DFT results

La2Pd3PtSb4 (space group No. 115); r²SCAN; distance between the nearest palladium and antimony atoms: 2.60 angstrom; distance between the nearest platinum and antimony atoms: 2.69 angstrom; distance between the nearest lanthanum and palladium atoms: 3.43 angstrom
Sc2Ir5Sb (space group No. 55); r²SCAN; distance between the nearest scandium and iridium atoms: 2.69 angstrom; distance between the nearest iridium and antimony atoms: 2.71 angstrom; smallest iridium–iridium separation d_min: 2.74 angstrom
Fe4Co8GaSi3 (space group No. 166); r²SCAN; distance between the nearest iron and cobalt atoms: 2.37 angstrom; distance between the nearest cobalt and silicon atoms: 2.38 angstrom; distance between the nearest cobalt and gallium atoms: 2.45 angstrom
Zn2Mn(PO4)2 (space group No. 2); r2SCAN+U; distance between the nearest phosphorus and oxygen atoms: 1.53 angstrom; distance between the nearest zinc and oxygen atoms: 1.99 angstrom; distance between the nearest manganese and oxygen atoms: 2.06 angstrom
Y6Cu11O24 (space group No. 2); r²SCAN; distance between the nearest copper and oxygen atoms: 1.80 angstrom; distance between the nearest yttrium and oxygen atoms: 2.21 angstrom
Ba4Zn4N (space group No. 139); r²SCAN; distance between the nearest zinc and nitrogen atoms: 1.95 angstrom; distance between the nearest barium and nitrogen atoms: 2.78 angstrom; distance between the nearest barium and zinc atoms: 3.40 angstrom
Na2MgSn2Se6 (space group No. 12); r2SCAN+rVV10; distance between the nearest tin and selenium atoms: 2.68 angstrom; distance between the nearest magnesium and selenium atoms: 2.74 angstrom; distance between the nearest sodium and selenium atoms: 2.95 angstrom
Ti6AuGa5 (space group No. 71); r²SCAN; distance between the nearest gold and gallium atoms: 2.75 angstrom; distance between the nearest titanium and gallium atoms: 2.75 angstrom
Cs3Ce2PuTe6 (space group C2/m); r2SCAN+rVV10; distance between the nearest plutonium and tellurium atoms: 3.17 angstrom; distance between the nearest cerium and tellurium atoms: 3.21 angstrom; distance between the nearest cesium and tellurium atoms: 3.80 angstrom
K2HgCl4·H2O (space group No. 55); r²SCAN; distance between the nearest oxygen and hydrogen atoms: 0.97 angstrom; distance between the nearest hydrogen and chlorine atoms: 2.27 angstrom; distance between the nearest mercury and chlorine atoms: 2.42 angstrom; distance between the nearest potassium and oxygen atoms: 2.83 angstrom; distance between the nearest potassium and chlorine atoms: 3.13 angstrom
ScRu2In (space group No. 225); r²SCAN; distance between the nearest ruthenium and indium atoms: 2.77 angstrom; distance between the nearest scandium and ruthenium atoms: 2.77 angstrom
Pd6BeSb2 (space group No. 189); r²SCAN; distance between the nearest palladium and beryllium atoms: 2.40 angstrom; distance between the nearest palladium and antimony atoms: 2.66 angstrom
Y2MgRh4Si3 (space group No. 115); r²SCAN; distance between the nearest rhodium and silicon atoms: 2.36 angstrom; distance between the nearest magnesium and rhodium atoms: 2.51 angstrom; distance between the nearest yttrium and rhodium atoms: 3.09 angstrom
Ca3SnBi4 (space group No. 31); r2SCAN+rVV10; distance between the nearest tin and bismuth atoms: 3.01 angstrom; distance between the nearest calcium and tin atoms: 3.22 angstrom; distance between the nearest calcium and bismuth atoms: 3.26 angstrom
Fr2NaAlP2 (space group No. 72); r2SCAN+rVV10; distance between the nearest aluminum and phosphorus atoms: 2.44 angstrom; distance between the nearest sodium and phosphorus atoms: 2.89 angstrom; distance between the nearest francium and phosphorus atoms: 3.54 angstrom
Zr2Rh3In2 (space group No. 166); r²SCAN; distance between the nearest zirconium and rhodium atoms: 2.68 angstrom; distance between the nearest rhodium and indium atoms: 2.76 angstrom
InTaSe2 (space group P-6m2); r²SCAN; distance between the nearest tantalum and selenium atoms: 2.59 angstrom; smallest indium–indium separation d_min: 3.43 angstrom
K3Pa2UN6 (space group No. 12); r²SCAN; distance between the nearest uranium and nitrogen atoms: 2.29 angstrom; distance between the nearest protactinium and nitrogen atoms: 2.32 angstrom; distance between the nearest potassium and nitrogen atoms: 2.98 angstrom
V2MoB6 (space group No. 191); r²SCAN; smallest boron–boron separation d_min: 1.70 angstrom; distance between the nearest vanadium and boron atoms: 2.32 angstrom; distance between the nearest molybdenum and boron atoms: 2.34 angstrom
Y3GaN (space group No. 221); r²SCAN; distance between the nearest yttrium and nitrogen atoms: 2.37 angstrom; distance between the nearest yttrium and gallium atoms: 3.35 angstrom
VFe2Co (space group F-43m); r²SCAN; smallest iron–iron separation d_min: 2.48 angstrom; distance between the nearest vanadium and cobalt atoms: 2.48 angstrom; distance between the nearest vanadium and iron atoms: 2.48 angstrom
K2UPuO6 (space group No. 225); r²SCAN; distance between the nearest uranium and oxygen atoms: 2.08 angstrom; distance between the nearest plutonium and oxygen atoms: 2.22 angstrom; distance between the nearest potassium and oxygen atoms: 3.04 angstrom
NbRh5Pt6 (space group No. 71); r²SCAN; distance between the nearest rhodium and platinum atoms: 2.70 angstrom; smallest rhodium–rhodium separation d_min: 2.70 angstrom; distance between the nearest niobium and rhodium atoms: 2.71 angstrom; smallest platinum–platinum separation d_min: 2.73 angstrom
PtCu3Zn (space group No. 12); r²SCAN; smallest copper–copper separation d_min: 2.51 angstrom; distance between the nearest platinum and zinc atoms: 2.59 angstrom
KI (space group Fm-3m); r2SCAN+rVV10; distance between the nearest potassium and iodine atoms: 3.50 angstrom
BaRhIrB2 (space group No. 119); r²SCAN; distance between the nearest iridium and boron atoms: 2.11 angstrom; distance between the nearest rhodium and boron atoms: 2.11 angstrom; distance between the nearest barium and rhodium atoms: 3.47 angstrom
HoOsB2 (space group No. 62); r²SCAN; smallest boron–boron separation d_min: 1.78 angstrom; distance between the nearest osmium and boron atoms: 2.23 angstrom; distance between the nearest holmium and boron atoms: 2.60 angstrom
NiPd4Cu (space group No. 123); r²SCAN; distance between the nearest nickel and palladium atoms: 2.57 angstrom; distance between the nearest palladium and copper atoms: 2.61 angstrom
Y3Ga3Si2 (space group Cmcm); r²SCAN; smallest gallium–gallium separation d_min: 2.35 angstrom; distance between the nearest gallium and silicon atoms: 2.40 angstrom; distance between the nearest yttrium and gallium atoms: 2.92 angstrom; distance between the nearest yttrium and silicon atoms: 2.95 angstrom
Mg4CuZn2 (space group No. 166); r²SCAN; distance between the nearest magnesium and zinc atoms: 2.71 angstrom; distance between the nearest magnesium and copper atoms: 2.77 angstrom
Cr4Si2O7Br2 (space group No. 7); r2SCAN+U; distance between the nearest silicon and oxygen atoms: 1.61 angstrom; distance between the nearest chromium and oxygen atoms: 1.96 angstrom; distance between the nearest chromium and bromine atoms: 2.54 angstrom
Ba2SrGa2O6 (space group No. 139); r²SCAN; distance between the nearest gallium and oxygen atoms: 1.88 angstrom; distance between the nearest strontium and oxygen atoms: 2.59 angstrom; distance between the nearest barium and oxygen atoms: 2.75 angstrom